Calculated properties

Formula, Space group, Case, Theory, Remark, Result
zinc tungstate (ZnWO4), No. 13, -, HSE06, -, shortest O–neighbor distance in the first coordination shell 1.779 angstrom; d_max from O to its first coordination shell 2.136 angstrom
magnesium metavanadate (MgV2O6), No. 12, -, r2SCAN, doubtful: this method may have relaxed the cell to another structure than the given one, shortest O–neighbor distance in the first coordination shell 1.625 angstrom; d_max from O to its first coordination shell 2.316 angstrom
LaLuNb2O8, No. 8, -, r2SCAN, -, shortest O–neighbor distance in the first coordination shell 1.819 angstrom; d_max from O to its first coordination shell 2.394 angstrom
Mg3O4Zn, No. 12, -, r2SCAN, -, shortest O–neighbor distance in the first coordination shell 2.091 angstrom; d_max from O to its first coordination shell 2.138 angstrom
In2CuGa3O6, C2/m, -, r2SCAN, -, shortest O–neighbor distance in the first coordination shell 1.946 angstrom; d_max from O to its first coordination shell 2.226 angstrom
K2NbO6Ta, No. 44, (010)-plane biaxial strain: -2%, r2SCAN, doubtful: two programs disagree under PBEsol, shortest O–neighbor distance in the first coordination shell 1.968 angstrom; d_max from O to its first coordination shell 2.012 angstrom
gallium niobate (GaNbO4), No. 12, -, r2SCAN, -, shortest O–neighbor distance in the first coordination shell 1.795 angstrom; d_max from O to its first coordination shell 2.188 angstrom
aluminum arsenate (AlAsO4), No. 82, (001)-plane biaxial strain: +3%, HSE06, doubtful: two programs disagree under PBEsol, shortest O–neighbor distance in the first coordination shell 1.675 angstrom
Ga4O7Sr, No. 15, -, HSE06, -, shortest O–neighbor distance in the first coordination shell 1.799 angstrom; d_max from O to its first coordination shell 1.887 angstrom
B-Ta2O5, C2/c, -, r2SCAN, -, shortest O–neighbor distance in the first coordination shell 1.837 angstrom; d_max from O to its first coordination shell 2.154 angstrom
SnNb2O6, C2/c, -, r2SCAN, -, shortest O–neighbor distance in the first coordination shell 1.836 angstrom; d_max from O to its first coordination shell 2.200 angstrom
CdFO2Sb, No. 11, -, r²SCAN+D3(BJ), -, shortest O–neighbor distance in the first coordination shell 1.957 angstrom; d_max from O to its first coordination shell 2.136 angstrom
O6Se2Sn, No. 14, -, HSE06, -, shortest O–neighbor distance in the first coordination shell 1.686 angstrom; d_max from O to its first coordination shell 1.703 angstrom